Simulation summary

compound & space group & theory & result \\
\hline
RbLi2SbS4 & I-42m & r2SCAN+rVV10 & energy above hull 4 meV/atom; cohesive energy 3.41 eV/atom; density 2.95 g/cm³; formation energy with spin-orbit coupling -1.014 eV/atom \\
SrCaYBiO6 & P-4n2 & r²SCAN & formation energy -2.60 eV/atom \\
AgGa & P-6m2 & r²SCAN & width of hyperbolic range 0.00 eV; mean interband ε2 from 800 to 2500 nm 53 \\
SrIn2CrF8 & P-1 & r2SCAN+U & volume 15.1 Å³/atom \\
YPd5Al7 & Imm2 & r²SCAN & field gradient Vzz (Y) -2.78 ×10²¹ V/m²; field gradient's asymmetry (Y) 0.63 \\
AgMgHg2F8 & P-1 & r2SCAN shifted to the HSE06 gap & refractive index at long wavelengths 1.70; electronic permittivity 2.89; refractive index at 589 nm 1.75; birefringence at long wavelengths 0.148; birefringence at 589 nm 0.203; Abbe number 13 \\
SrNiPd2Ga4 & R-3m & r²SCAN & nearest neighbours (Ni–Ga) 2.52 Å; nearest neighbours (Pd–Ga) 2.55 Å; nearest neighbours (Sr–Ga) 3.23 Å \\
ReB2-type WB2 & P63/mmc & r²SCAN & resistivity times mean free path along worst axis 37.3 ×10⁻¹⁶ Ω m² \\
La4RhPt & P21/m & r²SCAN & plasma frequency 3.25 eV; rms Fermi velocity 3.52 ×10⁵ m/s; resistivity times mean free path 17.5 ×10⁻¹⁶ Ω m²; lowest plasma frequency 2.92 eV; highest plasma frequency 3.59 eV; resistivity times mean free path along best axis 14.5 ×10⁻¹⁶ Ω m² \\
MoFe4Pt5 & P4/mmm & r²SCAN & computed band gap with spin-orbit coupling 0.00 eV \\
CeCu5Sn & Pnma & r²SCAN & mean Bader charge (Ce) 1.45 e; mean Bader charge (Cu) -0.25 e; mean Bader charge (Sn) -0.19 e \\
CsPuSnSe3 & P21/m & r2SCAN+rVV10 & energy above hull 19 meV/atom; cohesive energy 4.04 eV/atom; density 5.73 g/cm³; formation energy with spin-orbit coupling -1.344 eV/atom \\
Pd3S2 & R32 & r²SCAN & volume 17.2 Å³/atom \\
CrAlB & Cmcm & r²SCAN & resistivity times mean free path along worst axis 92.3 ×10⁻¹⁶ Ω m² \\
Y4SeS3 & P63/mmc & r²SCAN & interband ε2 (0.5 eV) 97; interband ε2 (0.75 eV) 39; interband ε2 (1 eV) 19; interband ε2 (1.25 eV) 26; interband ε2 (1.5 eV) 19; interband ε2 (2 eV) 5.0 \\
KHg2RhBr8 & P-1 & r2SCAN+rVV10 & field gradient Vzz (K) -1.61 ×10²¹ V/m²; field gradient's asymmetry (K) 0.96; quadrupole coupling size (K) 2.35 MHz; highest NQR line (K) 1.35 MHz; field gradient Vzz (Rh) -2.45 ×10²¹ V/m²; field gradient's asymmetry (Rh) 0.26 \\
Sr2CaP2 & Cmc21 & r2SCAN+rVV10 shifted to the HSE06 gap & refractive index at long wavelengths 2.54; electronic permittivity 6.45; refractive index at 589 nm 2.94; birefringence at long wavelengths 0.035; birefringence at 589 nm 0.184; onset of direct absorption at 1 per μm 2.14 eV \\
WRh3Ga2 & P4/mmm & r²SCAN & resistivity times mean free path along worst axis 13.7 ×10⁻¹⁶ Ω m² \\
In4Sn & C2/m & r²SCAN & volume 26.7 Å³/atom \\
Sc8FeGa3 & P63mc & r²SCAN & field gradient Vzz (Fe) 3.66 ×10²¹ V/m²; field gradient's asymmetry (Fe) 0.00; field gradient Vzz (Ga) 3.67 ×10²¹ V/m²; field gradient's asymmetry (Ga) 0.26; quadrupole coupling size (Ga) 15.2 MHz; highest NQR line (Ga) 7.67 MHz \\
CsGaCl4 & Pnma & r2SCAN+rVV10 & mean Bader basin volume (Cs) 38.6 Å³; mean Bader basin volume (Ga) 10.8 Å³; mean Bader basin volume (Cl) 34.5 Å³ \\
Fr2NaEuI6 & Fm-3m & r2SCAN+rVV10 & volume 45.9 Å³/atom \\
RuSe2Br6 & C2/m & r2SCAN+rVV10 & field gradient Vzz (Ru) -9.97 ×10²¹ V/m²; field gradient's asymmetry (Ru) 0.05; quadrupole coupling size (Ru) 111 MHz; highest NQR line (Ru) 33.3 MHz; field gradient Vzz (Se) -65.4 ×10²¹ V/m²; field gradient's asymmetry (Se) 0.24 \\
Cr5Al & Cmmm & r²SCAN & colour CIELAB (L*) 76; colour CIELAB (a*) 3; colour CIELAB (b*) 0.00; colour CIELAB (C*) 3 \\
Zr5Zn4Ga & P4/mmm & r²SCAN & electrons per atom (filled shells, Zr 4d) 3.4; band centre from the Fermi level (filled shells, Zr 4d) -1.97 eV; electrons per atom (filled shells, Zn 3d) 9.9; band centre from the Fermi level (filled shells, Zn 3d) -7.51 eV; electrons per atom (filled shells, Ga 4s) 1.2; band centre from the Fermi level (filled shells, Ga 4s) -7.01 eV \\
RbTiSbO4 & P2_1/m & r2SCAN shifted to the HSE06 gap & refractive index at long wavelengths 1.90; electronic permittivity 3.59; refractive index at 589 nm 1.95; birefringence at long wavelengths 0.122; birefringence at 589 nm 0.141; Abbe number 21 \\
ScAgGa2 & Pnma & r²SCAN & plasma frequency 1.34 eV; rms Fermi velocity 3.29 ×10⁵ m/s; resistivity times mean free path 101 ×10⁻¹⁶ Ω m²; lowest plasma frequency 0.93 eV; highest plasma frequency 1.51 eV; resistivity times mean free path along best axis 81.5 ×10⁻¹⁶ Ω m² \\
double perovskite Cs2AgAsCl6 & - & HSE06 & computed least direct gap 3.23 eV; computed band gap with spin-orbit coupling 2.05 eV \\
BaCaAl4O8 & Imm2 & r2SCAN shifted to the HSE06 gap & refractive index at long wavelengths 1.67; electronic permittivity 2.80; refractive index at 589 nm 1.69; birefringence at long wavelengths 0.011; birefringence at 589 nm 0.012; Abbe number 60 \\
K2ThSnTe4 & P2/m & r2SCAN+rVV10 & band centre from the valence band top (filled shells, Sn 5s) -5.47 eV; electrons per atom (filled shells, Sn 5p) 1.8; electrons per atom (filled shells, Te 5s) 1.7; band centre from the valence band top (filled shells, Te 5s) -10.52 eV; electrons per atom (filled shells, Te 5p) 4.7; band centre from the valence band top (filled shells, Te 5p) -2.01 eV \\
(N2H6)(C2O2N8) & P-1 & r2SCAN+rVV10 & distance to the next valence band 0.48 eV \\
Ba2ScSb2 & Ibam & r2SCAN+rVV10 & volume 38.1 Å³/atom \\